Computed values

When the gas-phase reaction Nb(NMe2)5 + H2 → NbH(NMe2)4 + HNMe2 is calculated with PBE0-D3(BJ) (remark: not checked against measurements), the ΔH_298K for the reaction is 43.9 kJ mol⁻¹ and the entropy of reaction at 298 K and 1 bar is 89 J/(mol K).

We ran CCSD(T)//ωB97X-D3(BJ) on the gas-phase reaction CH3CH2SH + SiH(NH2)3 → H2 + Si(NH2)3(SCH2CH3) (second reactant: a molecular model of a hydride on nitride; surface modeled: silicon nitride) (remark: not checked against measurements) and found that its 298 K reaction enthalpy is -55.0 kJ mol⁻¹.

We ran ωB97M-V//ωB97X-D3(BJ) on the protonolysis reaction TiBr4 + (CH3)2NNH2 → Ti(CH3N(CH3)NH)Br3 + HBr in the gas phase (remark: this method missed its lab check on transition metals' reaction enthalpies) and found that its 298 K reaction enthalpy is -17.2 kJ mol⁻¹, its Gibbs free energy of the products relative to the reactants at 100 °C and 1 bar is -11.4 kJ mol⁻¹, its Gibbs free energy of the products relative to the reactants at 200 °C and 1 bar is -10.0 kJ mol⁻¹, its Gibbs free energy of the products relative to the reactants at 300 °C and 1 bar is -8.8 kJ mol⁻¹ and its Gibbs free energy of the products relative to the reactants at 400 °C and 1 bar is -7.8 kJ mol⁻¹.

When the gas-phase ligand exchange Rh(CH2CHCH2)3 + AlH(CH3)2 → RhH(CH2CHCH2)2 + Al(CH2CHCH2)(CH3)2 is calculated with ωB97M-V//ωB97X-D3(BJ) (remark: not checked against measurements), the 298 K reaction enthalpy is 6.9 kJ mol⁻¹, the Gibbs free energy of the products relative to the reactants at 100 °C and 1 bar is -1.3 kJ mol⁻¹, the Gibbs free energy of the products relative to the reactants at 200 °C and 1 bar is -3.6 kJ mol⁻¹, the Gibbs free energy of the products relative to the reactants at 300 °C and 1 bar is -6.0 kJ mol⁻¹ and the Gibbs free energy of the products relative to the reactants at 400 °C and 1 bar is -8.4 kJ mol⁻¹.

We ran ωB97M-V//ωB97X-D3(BJ) on the gas-phase oxidative addition Cu(hfac) + H2 → CuH2(hfac) (hfac: hexafluoroacetylacetonate) (remark: this method missed its lab check on transition metals' reaction enthalpies; a species has a lower, rearranged form; a species is a high-lying triplet, not what would really form) and found that its 298 K reaction enthalpy is 278.5 kJ mol⁻¹, its Gibbs free energy of the products relative to the reactants at 100 °C and 1 bar is 311.1 kJ mol⁻¹, its Gibbs free energy of the products relative to the reactants at 200 °C and 1 bar is 320.0 kJ mol⁻¹, its Gibbs free energy of the products relative to the reactants at 300 °C and 1 bar is 328.8 kJ mol⁻¹ and its Gibbs free energy of the products relative to the reactants at 400 °C and 1 bar is 337.5 kJ mol⁻¹.

We ran r2SCAN-D4//ωB97X-D3(BJ) on the gas-phase protolysis Rh(acac)(cod) + HCl → Rh(cod)Cl + Hacac (Hacac: acetylacetone (enol), acac: acetylacetonate, cod: 1,5-cyclooctadiene) (remark: the same calculation in ωB97M-V missed its lab check on transition metals' reaction enthalpies) and found that its 298 K reaction enthalpy is 51.3 kJ mol⁻¹.

We ran r2SCAN-D4//PBE0-D3(BJ) on the gas-phase reaction cyclo[C(CH2CH3)CH2CH2CH2CH] → cyclo[C(CH2)CH2CH2CH2CH] + CH3 and found that its ΔH_298K of reaction is 272.0 kJ mol⁻¹.

When the gas-phase reaction Sn(OiPr)2 → Sn(OH)(OiPr) + propene is calculated with r2SCAN-D4//PBE0-D3(BJ) (remark: not checked against measurements), the ΔH_298K for the reaction is 63.4 kJ mol⁻¹.

We ran CCSD(T)//ωB97X-D3(BJ) on gas-phase silyl group transfer between TiCl4 and Si2H6 producing Ti(SiH3)Cl3 and SiH3Cl (remark: not checked against measurements) and found that its 298 K reaction enthalpy is 68.1 kJ mol⁻¹.

We ran RPBE//PBE0-D3(BJ) on the gas-phase reaction Co(iPr-dad)2 → Co(CH3CH(CH3)NCHCHNCHCH3)(iPr-dad) + CH3 (iPr-dad: 1,4-diisopropyl-1,4-diazabutadiene) (remark: not checked against measurements) and found that its ΔH_298K of reaction is 178.9 kJ mol⁻¹.

When the gas-phase reaction NbEt5 + NH3 → NbEt4(NH2) + C2H6 is calculated with r2SCAN-D4//PBE0-D3(BJ) (remark: not checked against measurements), the ΔH_298K for the reaction is -103.7 kJ mol⁻¹.

When the gas-phase reaction Ge(NEt2)2 → GeH(NEt2) + EtN=CHMe is calculated with CCSD(T)//PBE0-D3(BJ) (remark: not checked against measurements), the ΔH_298K for the reaction is 112.5 kJ mol⁻¹.

We ran CCSD(T)//PBE0-D3(BJ) on the gas-phase reaction CrCp2 + NH3 → CrCp(NH2) + CpH (remark: not checked against measurements; a ground state's spin is unsure; the program warned about an electronic state) and found that its ΔH_298K for the reaction is 88.1 kJ mol⁻¹.

When the gas-phase ligand exchange VOCl3 + AlH3 → VH(O)Cl2 + AlH2Cl is calculated with CCSD(T)//ωB97X-D3(BJ) (remark: not checked against measurements), the 298 K reaction enthalpy is -33.0 kJ mol⁻¹.

When the gas-phase reaction ZnH(OtBu) → Zn + tBuOH is calculated with ωB97M-V//PBE0-D3(BJ) (remark: not checked against measurements), the ΔH_298K for the reaction is 25.0 kJ mol⁻¹, the ΔG (298 K, 1 bar) is -8 kJ mol⁻¹, the ΔG (500 K, 1 bar) is -32 kJ mol⁻¹ and the ΔG (700 K, 1 bar) is -55 kJ mol⁻¹.

We ran PW6B95-D3(BJ)//ωB97X-D3(BJ) on the gas-phase abstraction reaction of H atoms with ReF6 to give ReF5 and HF (remark: the same calculation in ωB97M-V missed its lab check on transition metals' reaction enthalpies; strong spin-orbit coupling is left out) and found that its 298 K reaction enthalpy is -187.7 kJ mol⁻¹.

We ran r2SCAN-D4//PBE0-D3(BJ) on the gas-phase reaction AlMe2(O2CH) → AlHMe2 + CO2 (remark: not checked against measurements) and found that its ΔH_298K for the reaction is 186.7 kJ mol⁻¹.

When the gas-phase reaction SiCl3N(C(CH3)(NCH3))(CH3) → SiCl3NC(CH3)(NCH3) + CH3 is calculated with CCSD(T)//PBE0-D3(BJ) (remark: not checked against measurements), the ΔH_298K of reaction is 358.7 kJ mol⁻¹.

When the homogeneous gas reaction in which PtCl2(CO)2 oxidatively adds SiH4 to afford PtH(SiH3)Cl2(CO)2 is calculated with PBE0-D3(BJ)//ωB97X-D3(BJ) (remark: the same calculation in ωB97M-V missed its lab check on transition metals' reaction enthalpies), the 298 K reaction enthalpy is 29.3 kJ mol⁻¹.

We ran CCSD(T)//PBE0-D3(BJ) on the gas-phase reaction HfI4 + H2S → HfI3(SH) + HI (remark: not checked against measurements) and found that its ΔH_298K for the reaction is 54.6 kJ mol⁻¹.

We ran ωB97M-V//ωB97X-D3(BJ) on the gas-phase abstraction SiHCl3 + SiH3 → SiHCl2 + SiH3Cl and found that its 298 K reaction enthalpy is 6.9 kJ mol⁻¹, its Gibbs free energy of the products relative to the reactants at 100 °C and 1 bar is 0.8 kJ mol⁻¹, its Gibbs free energy of the products relative to the reactants at 200 °C and 1 bar is -0.7 kJ mol⁻¹, its Gibbs free energy of the products relative to the reactants at 300 °C and 1 bar is -2.1 kJ mol⁻¹ and its Gibbs free energy of the products relative to the reactants at 400 °C and 1 bar is -3.5 kJ mol⁻¹.

We ran CCSD(T)//PBE0-D3(BJ) on the gas-phase reaction Hf(OEt)4 + H2S → Hf(OEt)3(SH) + EtOH (remark: not checked against measurements) and found that its ΔH_298K for the reaction is 39.4 kJ mol⁻¹.

We ran PW6B95-D3(BJ)//ωB97X-D3(BJ) on the exchange reaction CuCl(g) + SiH2Cl2(g) → CuH(g) + SiHCl3(g) (remark: not checked against measurements) and found that its 298 K reaction enthalpy is 25.6 kJ mol⁻¹.

When the gas-phase oxidative addition Ir(C2H4)Cp + CH3OH → IrH(C2H4)(CH3O)Cp is calculated with r2SCAN-D4//ωB97X-D3(BJ) (remark: the same calculation in ωB97M-V missed its lab check on transition metals' reaction enthalpies), the 298 K reaction enthalpy is -108.7 kJ mol⁻¹.